DFT results

According to PBEsol, La2TiGaO6 (P4/mmm) (on the lattice of La2TiScO6) has a density of electronic states g(E) within roughly 0.2 eV on either side of the Fermi level of 0.356 states/eV per atom, a spin polarisation near the Fermi level of 48.92 % and a largest single-site spin moment (m_max) of 0.427 μ_B.

According to WC, beta-nickel monoaluminide has a density of electronic states g(E) within roughly 0.2 eV on either side of the Fermi level of 0.412 states/eV per atom and a ⟨vF⟩ of 7.048 10⁵ m/s.

According to optB88-vdW, B2 ruthenium monosilicide has a density of electronic states g(E) within roughly 0.2 eV on either side of the Fermi level of 0.144 states/eV per atom.

According to WC, hexagonal HfMoN2 (P-6m2) has a density of electronic states g(E) within roughly 0.2 eV on either side of the Fermi level of 0.606 states/eV per atom.

At the r²SCAN level, zinc-blende ruthenium nitride shows a density of electronic states g(E) within roughly 0.2 eV on either side of the Fermi level of 0.546 states/eV per atom and a ⟨vF⟩ of 4.948 10⁵ m/s.

According to SCAN, orthorhombic Bi3N5 (Imm2) has a density of electronic states g(E) within roughly 0.2 eV on either side of the Fermi level of 0.334 states/eV per atom.

At the r²SCAN level, orthorhombic Fe3Pt2Ni3 (Pmmm) (+1% biaxial strain in the (010) plane) shows a density of electronic states g(E) within roughly 0.2 eV on either side of the Fermi level of 0.512 states/eV per atom, a spin polarisation near the Fermi level of -42.60 % and a largest single-site spin moment (m_max) of 3.200 μ_B.

At the r²SCAN level, cubic NiSi (nickel monosilicide) (Fm-3m) shows a density of electronic states g(E) within roughly 0.2 eV on either side of the Fermi level of 0.558 states/eV per atom, a ⟨vF⟩ of 8.355 10⁵ m/s and a relative energy vs. the P213 polymorph of 488.1 meV/atom.

At the PBE level, monoclinic VHfS4 (C2/m) shows a density of electronic states g(E) within roughly 0.2 eV on either side of the Fermi level of 0.475 states/eV per atom, a spin polarisation near the Fermi level of 92.69 % and a largest single-site spin moment (m_max) of 1.359 μ_B.

According to r²SCAN, trigonal InGaPSb (P3m1) (+1.6% biaxial strain in the (0001) plane) has a density of electronic states g(E) within roughly 0.2 eV on either side of the Fermi level of 0.124 states/eV per atom.

According to PBEsol, orthorhombic Hf2TiNb2N5 (Immm) (+1.5% biaxial strain in the (010) plane) has a density of electronic states g(E) within roughly 0.2 eV on either side of the Fermi level of 0.438 states/eV per atom, a strain energy of 10.35 meV/atom and a ⟨σ∥⟩ (tension positive) of 10.15 GPa.

At the PW91 level, orthorhombic Au3Ga3Sb2 (Pmm2) shows a density of electronic states g(E) within roughly 0.2 eV on either side of the Fermi level of 0.391 states/eV per atom.

At the PBEsol level, orthorhombic Sc3RhC4 (Immm) shows a density of electronic states g(E) within roughly 0.2 eV on either side of the Fermi level of 0.348 states/eV per atom.

According to r²SCAN, tetragonal TiWZn6 (P4/mmm) (+3% biaxial strain in the (001) plane) has a density of electronic states g(E) within roughly 0.2 eV on either side of the Fermi level of 0.361 states/eV per atom.

According to PBEsol, orthorhombic CoNiSi2 (Pmc21) (at 12 GPa) has a density of electronic states g(E) within roughly 0.2 eV on either side of the Fermi level of 0.322 states/eV per atom.

According to r²SCAN+rVV10, TiReS4 (P-6m2) (at 1 GPa) has a density of electronic states g(E) within roughly 0.2 eV on either side of the Fermi level of 0.638 states/eV per atom.

According to optB88-vdW, Sn3SSe4Te (P3m1) has a density of electronic states g(E) within roughly 0.2 eV on either side of the Fermi level of 0.194 states/eV per atom.

At the PBE level, orthorhombic TiGe2 (titanium digermanide) (Immm) shows a density of electronic states g(E) within roughly 0.2 eV on either side of the Fermi level of 0.585 states/eV per atom, a ⟨vF⟩ of 5.389 10⁵ m/s and a relative energy vs. the Fddd polymorph of 147.6 meV/atom.

At the RPBE level, hexagonal BiPd (P63/mmc) (+2.4% uniaxial strain along [1-100], other dimensions held) shows a density of electronic states g(E) within roughly 0.2 eV on either side of the Fermi level of 0.499 states/eV per atom and a ⟨vF⟩ of 8.312 10⁵ m/s.

According to LDA, Ti4NbN5 (R-3m) has a density of electronic states g(E) within roughly 0.2 eV on either side of the Fermi level of 0.383 states/eV per atom.

At the PBE level, rhombohedral WNi (R-3m) shows a density of electronic states g(E) within roughly 0.2 eV on either side of the Fermi level of 1.086 states/eV per atom and a ⟨vF⟩ of 4.272 10⁵ m/s.

At the PBE level, tetragonal KCuWN2 (P-4m2) shows a density of electronic states g(E) within roughly 0.2 eV on either side of the Fermi level of 0.584 states/eV per atom.

At the PBE level, FeCoGeSi (P21) (+0.5% biaxial strain in the (001) plane) (remark: doubtful) shows a density of electronic states g(E) within roughly 0.2 eV on either side of the Fermi level of 0.347 states/eV per atom and a spin polarisation near the Fermi level of -48.26 %.

At the PBE level, trigonal Au2CuClBr2 (P3m1) (remark: doubtful) shows a density of electronic states g(E) within roughly 0.2 eV on either side of the Fermi level of 0.300 states/eV per atom.